At the GGA-PBE level, a sheet of Sb3GaSe4Te2 (under an in-plane biaxial strain of -0.5%) (remark: doubtful) shows an electron affinity of 4.61 eV.
According to GGA-PBE, a sheet of AsSbSTe2 has an electron affinity of 4.24 eV.
At the r²SCAN level, a sheet of SnGeS2Se2 (remark: doubtful) shows an electron affinity of 5.84 eV.
At the GGA-PBE level, a sheet of SnCdO2 (remark: doubtful) shows an electron affinity of 3.43 eV.
At the PBE+D3(BJ) level, a sheet of BiSbTe3 (under an in-plane biaxial strain of +3%) shows an electron affinity of 4.75 eV.
At the LAK level, a sheet of MoW3Se8 (+1% biaxial strain in its plane) shows an electron affinity of 3.84 eV.
At the LDA level, a sheet of GaAl2In3S6 (remark: doubtful) shows an electron affinity of 4.82 eV.
According to LDA, a sheet of WRe2S6 has an electron affinity of 4.57 eV.
According to rev-vdW-DF2, a sheet of MoWSe3Te (uniaxially strained by +1.5% along a shortest lattice vector) (remark: doubtful) has an electron affinity of 4.18 eV.
At the GGA-PBEsol level, a sheet of Sn2GeS6 shows an electron affinity of 5.37 eV.
According to RPBE, a sheet of Bi2MnTe4 has an electron affinity of 3.92 eV.
According to r²SCAN, a sheet of Sb2SeTe2 (under an in-plane biaxial strain of -1.5%) (remark: doubtful) has an electron affinity of 4.39 eV.